Within GGA-PBEsol, the band of the rock of CH3 bonded to Hf (the higher in wavenumber of 2 such; one mode per cell) at the reacting site after the step O-H* + Hf(MeCp)2Me(OMe) → O-Hf(MeCp)2Me* + MeOH on α-cristobalite SiO2(101) with 4.9 single silanols per nm² (1.6 nm² cell) (remark: such values missed their lab check in r2SCAN+rVV10; the product may have lower forms) is found to have a wave number (harmonic) of 740 cm^-1. Within GGA-PBEsol, the band of the C-O stretch of O bonded to C and two Mo (the 2nd highest in wavenumber of 3 such; one mode per cell) at the reacting site after the step Ru(dmbd)(CO)3 → Ru(dmbd)(CO)2* + CO* (dmbd = 2,3-dimethylbutadiene) on adsorbate-free Mo(110) (1.1 nm² cell) (remark: such values missed their lab check in r2SCAN+rVV10; the product may have lower forms) is found to have a wave number (harmonic) of 1127 cm^-1. Interstitial H next to interstitial H in ZnTe (space group F-43m) (charge 0, nearly D2d symmetry, local vibrational mode: the 3rd highest of 4, mainly a rattling of the whole H2 molecule) was studied in HSE06 at r²SCAN's lattice, where its ω_harm (64-site cell, 1 k-point) equals 530 cm^-1. Within GGA-PBEsol, the band of the Si-B stretch of BH2 bonded to two Si (the lower in wavenumber of 2 such; one mode per cell) at the reacting site after the step BH3(g) + H* → BH2* + H2(g) (at a surface Si atom) on H-capped (001) face of silicon with 2×1 periodicity (2.4 nm² cell) (remark: other bonds also changed, which the equation doesn't show; the product may have lower forms) is found to have a wave number (harmonic) of 487 cm^-1. Within r²SCAN, the (B_Ga–Al_Ga) defect complex in wurtzite GaN (space group P63mc) (charge +1, Cs symmetry, local vibrational mode: the 2nd highest of 10 found about its light atoms) (remark: further local modes may be missing) is found to have a wave number within the harmonic approximation of 908 cm^-1 and a harmonic wavenumber ν̃ after ¹¹B → ¹⁰B isotope substitution of the defect boron atom of 937 cm^-1. The band of the rock of CH3 bonded to C (mixed with the twist of CH2 bonded to C and Ir; the lower in wavenumber of 2 such; 2 modes per cell) at the reacting site before the step Et* + H* → C2H6 (earlier: C2H6 dissociates at a bond to H) on adsorbate-free Ir(111) (1.0 nm² cell) was studied in GGA-PBEsol (remark: such values missed their lab check in r2SCAN+rVV10), where its mean harmonic wavenumber weighted by IR intensity equals 898 cm^-1. The band of the antisymmetric Si-N stretch of NH bonded to two Si (one mode per cell) at the reacting site before the step N-H* + HfCl4 → N-HfCl3* + HCl on β-Si3N4(0001) with 6.0 NH2/nm² and 6.0 NH/nm² (1.5 nm² cell) was studied in rev-vdW-DF2 (remark: such values missed their lab check in r2SCAN+rVV10; less sure, as it couples to atoms that were held), where its wave number (harmonic) equals 927 cm^-1. Within PBEsol at r²SCAN's lattice, the (H_i–Mg_Al) defect complex in w-AlN (charge 0, Cs symmetry, local vibrational mode: the 3rd highest of 3, a bend or wag of H across its bond to N) is found to have a wave number within the harmonic approximation of 995 cm^-1. Within rev-vdW-DF2, the band of the rock of CH3 bonded to Al (the higher in wavenumber of 2 such; 2 modes per cell) at the reacting site after the step O-H* + AlMe3 → O-AlMe2* + CH4 on amorphous InGaZnO4 surface model (OH coverage = 6.9 nm⁻²) (1.2 nm² cell) (remark: such values missed their lab check in r2SCAN+rVV10; one small patch, and a learned potential made the glass; the product may have lower forms) is found to have a mean harmonic wavenumber weighted by IR intensity of 684 cm^-1. Within GGA-PBEsol, the band of the bend of OH bonded to two Hf (the 2nd highest in wavenumber of 4 such; one mode per cell) at the reacting site after the step O-H* + MoO2Cl2 → O-MoO2Cl* + HCl on OH-terminated monoclinic HfO2(001) (7.6 bridging OH nm⁻²) (1.1 nm² cell) (remark: such values missed their lab check in r2SCAN+rVV10; the product may have lower forms) is found to have a wave number (harmonic) of 1166 cm^-1. Within GGA-PBEsol, the band of the bend of OH bonded to two Al and Zn (the 3rd highest in wavenumber of 3 such; 2 modes per cell) at the reacting site after the step O-SiMe3* + ZnEt2 → O-ZnEt* + SiMe3Et (earlier: SiMe3(NMe2) binds at O-H and loses NMe2 as HNMe2) on hydroxylated α-Al2O3(0001) surface with 15.3 bridging OH groups per nm² (1.4 nm² cell) (remark: such values missed their lab check in r2SCAN+rVV10; another conformer than in r2SCAN+rVV10; the product may have lower forms) is found to have a mean harmonic wavenumber weighted by IR intensity of 851 cm^-1. Within HSE06 at r²SCAN's lattice, the (H_i–F_O) defect complex in wurtzite BeO (space group P63mc) (charge -2, Cs symmetry, local vibrational mode: the 2nd highest of 3) is found to have an ω_harm (104-site cell, 1 k-point) of 1920 cm^-1. Within r²SCAN+rVV10, the band of the Si-C stretch of CH3 bonded to Si (one mode per cell) at the reacting site before the step Cl* + SiMe3* → SiMe3Cl (earlier: SiMe3Cl dissociates at its bond to Cl) on adsorbate-free Ru(0001) (1.0 nm² cell) (remark: such values missed their lab check in r2SCAN+rVV10) is found to have a wave number (harmonic) of 666 cm^-1. The band of the O-H stretch of OH bonded to three La (the lower in wavenumber of 2 such; one mode per cell) at the reacting site before the step O-H* + O-HfCl3* → (O)2HfCl2* + HCl (earlier: HfCl4 binds at O-H and loses Cl as HCl) on hydroxylated hexagonal La2O3(0001) with 10.0 × 10¹⁴ OH per cm² (1.2 nm² cell) was studied in rev-vdW-DF2 (remark: such values missed their lab check in r2SCAN+rVV10; one of several forms of this termination), where its wave number (harmonic) equals 3638 cm^-1. Within r²SCAN, the (Zn_Ga–N_O) defect complex in beta-Ga2O3 (space group C2/m) (charge +3, at a 4-fold site of Ga and a 3-fold site of O, C1 but nearly Cs symmetry, local vibrational mode: the 2nd highest of 2, an asymmetric O-N-O stretch) (remark: its lab check passed, but had no case like this; may lie within the host's longitudinal optical band) is found to have a wave number within the harmonic approximation of 834 cm^-1 and a localised-mode wavenumber in the harmonic approximation for ¹⁵N rather than ¹⁴N on the defect's N site of 822 cm^-1.